First-principles data

LaAmN2 (R-3m, no. 166) was studied in r2SCAN meta-GGA, where its net magnetization equals 1.49 μB per atom.

Within r2SCAN meta-GGA, SrGaPuO5 (C2/c, no. 15) is found to have a net magnetization of 0.38 μB per atom.

Within r²SCAN+U, Pb2CrF7 (P21/c, no. 14) is found to have a net magnetization of 0.30 μB per atom.

Ba2CaAg2CuF14 (C2/c, no. 15) was studied in r2SCAN meta-GGA, where its net magnetization equals 0.00 μB per atom.